First-principles data

| compound | symmetry | system | theory | remark | result |
|---|---|---|---|---|---|
| α-cristobalite SiO2(101) with 4.9 × 10¹⁴ Si-CH3 cm⁻² | - | etch step (*O)3Si(CH3) + HF(g) + HF(g) → (*O)3SiF + CH4(g) + HF(g) (HF replacing CH3, with a second HF as the proton's relay), 1.63 nm² slab model | transition-state theory on rev-vdW-DF2//r2SCAN+rVV10 | r2SCAN+rVV10 missed its lab check on barriers | log10(k/s⁻¹) for barrier crossing from the adsorbed state at 25 °C -23.2; log10(k/s⁻¹) for barrier crossing from the adsorbed state at 250 °C -8.4; log10(k/s⁻¹) for barrier crossing from the adsorbed state at 600 °C -0.5 |
| MgO | Fm-3m | Ga substitutional on Mg neighboring a Ga substitutional on Mg, charge state -1, total spin 1/2, point group close to C2h | r2SCAN on HSE06 geometries | this charge is never the stable one | sum of Ga atomic spin populations 0.52 electrons; sum of Mg atomic spin populations 0.03 electrons; sum of O atomic spin populations 0.46 electrons |
| Pt migration in bulk Cu | - | - | RPBE | the same calculation in r2SCAN missed its lab check | Q (formation + migration) 2.05 eV |
| hafnon (HfSiO4) | - | F substitutional on O neighboring an Al substitutional on Si, charge -1, spin 1/2, about Cs symmetry, nucleus: Hf with 7 O at 2.14 to 2.32 Å and 1 F at 2.23 Å, with the most spin | HSE06 | hardly checked against measurements for such a metal; this charge is never the stable one; the orbital term is left out, and may be large; the isotropic part lacks core polarization | isotropic hyperfine coupling constant of ¹⁷⁷Hf -145 MHz; ¹⁷⁷Hf dipolar HFC A_dip (A∥ = A_iso + 2A_dip) -20.1 MHz |